First-principles data

compound  symmetry  measured  functional  result
Ta2Mo4C5  P1  -  PET-MAD-S 1.6 (machine-learned potential)  Voigt–Reuss–Hill shear modulus 112.5 GPa; aggregate Young's modulus Y (VRH) 285.6 GPa; highest zone-center phonon frequency of the computed cell 728.7 1/cm; Mo6C5–Ta6C5 mixing energy (C2/m endmembers as reference) -0.466 meV/atom; ν_VRH 0.269; longitudinal wave velocity of the polycrystalline aggregate 5.824 km/s
Ag2Cu3  P4/mmm  -  PET-OMAD-S (machine-learned potential)  Voigt–Reuss–Hill shear modulus 37.34 GPa; aggregate Young's modulus Y (VRH) 102.5 GPa; C11 175.1 GPa; C12 100.3 GPa; C13 127.3 GPa; C33 142.8 GPa
Ca4GeS5  I4, #79  -  PET-OMAD-S (machine-learned potential)  Voigt–Reuss–Hill shear modulus 37.01 GPa; aggregate Young's modulus Y (VRH) 91.28 GPa; C11 125.1 GPa; C12 29.43 GPa; C13 19.43 GPa; C33 126.9 GPa
AcBr2I  Cmcm  -  MACE-MPA-0 (machine-learned potential)  Voigt–Reuss–Hill shear modulus 11.62 GPa; aggregate Young's modulus Y (VRH) 29.21 GPa; ν_VRH 0.256; longitudinal wave velocity of the polycrystalline aggregate 2.427 km/s; polycrystalline shear wave velocity 1.390 km/s; elastic Debye temperature θD 139.9 K
Co7Ti6  R-3m, #166  -  MEAM (force field)  Voigt–Reuss–Hill shear modulus 84.56 GPa; aggregate Young's modulus Y (VRH) 218.0 GPa; C11 319.3 GPa; C12 128.9 GPa; C13 93.25 GPa; C33 288.5 GPa
Zn4HgS3Te2  R3m, #160  -  Stillinger-Weber (force field)  Voigt–Reuss–Hill shear modulus 33.76 GPa; aggregate Young's modulus Y (VRH) 89.94 GPa; C11 156.6 GPa; C12 79.46 GPa; C13 56.06 GPa; C33 120.2 GPa
NiCa4O6  R-3c, #167  -  PET-OMat-S+D3(BJ) (machine-learned potential)  Voigt–Reuss–Hill shear modulus 67.95 GPa; aggregate Young's modulus Y (VRH) 171.0 GPa; C11 197.6 GPa; C12 76.51 GPa; C13 66.38 GPa; C33 249.5 GPa
YSc2Ni3  P4/mmm  -  PET-OMat-S (machine-learned potential)  Voigt–Reuss–Hill shear modulus 36.31 GPa; aggregate Young's modulus Y (VRH) 96.79 GPa; C11 141.7 GPa; C12 72.43 GPa; C13 72.29 GPa; C33 151.1 GPa
RhTiSi  Pnma, #62  -  PET-OMat-S (machine-learned potential)  Voigt–Reuss–Hill shear modulus 82.47 GPa; aggregate Young's modulus Y (VRH) 214.8 GPa; ν_VRH 0.302; longitudinal wave velocity of the polycrystalline aggregate 6.544 km/s; polycrystalline shear wave velocity 3.482 km/s; elastic Debye temperature θD 474.4 K
Cs2Pt3S4  Fmmm  -  SevenNet-0+D3(BJ) (machine-learned potential)  Voigt–Reuss–Hill shear modulus 6.46 GPa; aggregate Young's modulus Y (VRH) 17.48 GPa; ν_VRH 0.353; longitudinal wave velocity of the polycrystalline aggregate 2.031 km/s; polycrystalline shear wave velocity 0.967 km/s; elastic Debye temperature θD 109.1 K
Ba3NaP  P63/mmc, #194  -  PET-OMat-S (machine-learned potential)  Voigt–Reuss–Hill shear modulus 3.82 GPa; aggregate Young's modulus Y (VRH) 10.18 GPa; C11 17.80 GPa; C12 7.12 GPa; C13 3.16 GPa; C33 29.51 GPa
Sn2BaO3  Cmcm, #63  -  MACE-MPA-0 (machine-learned potential)  Voigt–Reuss–Hill shear modulus 16.66 GPa; aggregate Young's modulus Y (VRH) 42.89 GPa; ν_VRH 0.287; longitudinal wave velocity of the polycrystalline aggregate 3.227 km/s; polycrystalline shear wave velocity 1.763 km/s; elastic Debye temperature θD 209.5 K
CoPt3Ni2  C2/m  -  SevenNet-l3i5 (machine-learned potential)  Voigt–Reuss–Hill shear modulus 79.84 GPa; aggregate Young's modulus Y (VRH) 213.5 GPa; ν_VRH 0.337; longitudinal wave velocity of the polycrystalline aggregate 4.541 km/s; polycrystalline shear wave velocity 2.253 km/s; elastic Debye temperature θD 316.9 K
Zr4BTe4  C2/m, #12  -  PET-OMAD-S (machine-learned potential)  Voigt–Reuss–Hill shear modulus 42.03 GPa; aggregate Young's modulus Y (VRH) 101.5 GPa; ν_VRH 0.207; longitudinal wave velocity of the polycrystalline aggregate 4.028 km/s; polycrystalline shear wave velocity 2.448 km/s; elastic Debye temperature θD 281.9 K
Ga2Cu3Mg  P63/mmc, #194  -  PET-OMat-S (machine-learned potential)  Voigt–Reuss–Hill shear modulus 22.35 GPa; aggregate Young's modulus Y (VRH) 61.86 GPa; C11 141.3 GPa; C12 94.53 GPa; C13 56.73 GPa; C33 117.2 GPa
La4BBrCl4  C2/m, #12  -  PET-MAD-S 1.6 (machine-learned potential)  Voigt–Reuss–Hill shear modulus 12.55 GPa; aggregate Young's modulus Y (VRH) 31.90 GPa; ν_VRH 0.271; longitudinal wave velocity of the polycrystalline aggregate 3.072 km/s; polycrystalline shear wave velocity 1.721 km/s; elastic Debye temperature θD 181.8 K
Bi2SSeTe  Pm, #6  -  PET-OMat-S+D3(BJ) (machine-learned potential)  Voigt–Reuss–Hill shear modulus 18.33 GPa; aggregate Young's modulus Y (VRH) 46.90 GPa; highest zone-center phonon frequency of the computed cell 225.4 1/cm; ν_VRH 0.279
barium monoxide (BaO)  F-43m, #216  BaO (Fm-3m): shear modulus 36.7 GPa; BaO (rock salt, Fm-3m): Poisson's ratio 0.282 (280 K, adiabatic, Hill average of single-crystal constants, ultrasonic pulse)  PBEsol  Voigt–Reuss–Hill shear modulus 9.95 GPa; aggregate Young's modulus Y (VRH) 28.14 GPa; C11 60.81 GPa; C12 51.83 GPa; C44 16.82 GPa; ν_VRH 0.414
PtPd4Yb  Cmmm, #65  -  SevenNet-0 (machine-learned potential)  Voigt–Reuss–Hill shear modulus 45.10 GPa; aggregate Young's modulus Y (VRH) 121.4 GPa; highest zone-center phonon frequency of the computed cell 254.6 1/cm; ν_VRH 0.346; longitudinal wave velocity of the polycrystalline aggregate 3.984 km/s; polycrystalline shear wave velocity 1.934 km/s
AgPd3Au2Sn8  Pm  -  PET-MAD-S 1.6 (machine-learned potential)  Voigt–Reuss–Hill shear modulus 20.76 GPa; aggregate Young's modulus Y (VRH) 57.01 GPa; highest zone-center phonon frequency of the computed cell 181.1 1/cm; Pd2AuSn4–Ag2AuSn4 mixing energy (R-3m endmembers as reference) 3.629 meV/atom; ν_VRH 0.373; longitudinal wave velocity of the polycrystalline aggregate 3.310 km/s
Al2Ni3PdHf2  P3m1, #156  -  PET-OMat-S (machine-learned potential)  Voigt–Reuss–Hill shear modulus 60.15 GPa; aggregate Young's modulus Y (VRH) 159.2 GPa; C11 235.6 GPa; C12 115.6 GPa; C13 100.8 GPa; C33 244.0 GPa
Sr4Ca4Mg3Ag  P1  -  PET-OMat-S (machine-learned potential)  Voigt–Reuss–Hill shear modulus 6.53 GPa; aggregate Young's modulus Y (VRH) 17.52 GPa; highest zone-center phonon frequency of the computed cell 199.0 1/cm; ν_VRH 0.342; longitudinal wave velocity of the polycrystalline aggregate 3.345 km/s; polycrystalline shear wave velocity 1.641 km/s
MgAsSe3  R-3, #148  -  PET-OMAD-S+D3(BJ) (machine-learned potential)  Voigt–Reuss–Hill shear modulus 22.17 GPa; aggregate Young's modulus Y (VRH) 54.53 GPa; C11 90.67 GPa; C12 20.99 GPa; C13 16.41 GPa; C33 39.27 GPa
K2PtI3Br  Amm2  -  MACE-MPA-0+D3(BJ) (machine-learned potential)  Voigt–Reuss–Hill shear modulus 7.32 GPa; aggregate Young's modulus Y (VRH) 18.15 GPa; highest zone-center phonon frequency of the computed cell 204.9 1/cm; K2PtBr4–K2PtI4 mixing energy (P4/mmm endmembers as reference) -4.798 meV/atom; ν_VRH 0.239; longitudinal wave velocity of the polycrystalline aggregate 2.187 km/s